Calculated properties

crystal & symmetry & functional & remark & ΔH_mix relative to In4AuSb5 (Imm2) and In4AuAs5 (Imm2) [meV per atom] \\
\hline
orthorhombic In4AuSbAs4 & Imm2 & PBEsol & doubtful & -15.70 \\